Computed values

Within r2SCAN+rVV10, the WAs (10-10) surface (P63mc, #186) (7.9 Å slab) (remark: doubtful: it includes the strain energy of another functional's geometry) is found to have a surface energy γ of -0.04 J/m².
the PtPd5Si3 (010) surface (Amm2, #38) (16.8 Å slab) was studied in PET-OMat-S (machine-learned potential), where its surface energy γ equals 1.36 J/m².
the Sn3Si2CGe4 (100) surface (Imm2, #44) (8.0 Å slab) was studied in DFT (PBEsol), where its surface energy γ equals 0.90 J/m².
Within EAM (force field), the CoAl6 (100) surface (C2/m, #12) (12.9 Å slab) is found to have a surface energy γ of 1.26 J/m².
the NaCl-type stannous selenide (110) surface (19.2 Å slab) was studied in DFT (PBE) (remark: doubtful: it includes the strain energy of another functional's geometry), where its surface energy γ equals 0.29 J/m².
the L12 Ni3Ga (111) surface (6.1 Å slab) was studied in MACE-MPA-0 (machine-learned potential), where its surface energy γ equals 1.73 J/m².
Within RPBE+D3, the (10-10) surface of wurtzite MgSe (P63mc) (11.0 Å film) (remark: doubtful: it includes the strain energy of another functional's geometry) is found to have a surface energy γ of 0.59 J/m².
Within DFT (PBE), the TiWN (11-20) surface (P3m1, #156) (6.0 Å slab) is found to have a surface energy γ of 2.65 J/m².
Within SevenNet-l3i5 (machine-learned potential), the α-Bi2Pd (001) surface (C2/m, #12) (22.4 Å slab) is found to have a surface energy γ of 0.27 J/m².
Within DFT (PBE), the ordered NiGe0.5Si0.5 (010) surface (P21/m, #11) (3.4 Å slab) is found to have a surface energy γ of 1.30 J/m².
Within DFT (PBEsol), the TiTaSi4 (010) surface (Amm2, #38) (3.5 Å slab) is found to have a surface energy γ of 2.25 J/m².
Within DFT-LDA, a (11-20) slab of zinc silicon nitride (ZnSiN2) (R3m, #160) (9.3 Å slab) (remark: doubtful: it includes the strain energy of another functional's geometry) is found to have a surface energy γ of 1.60 J/m².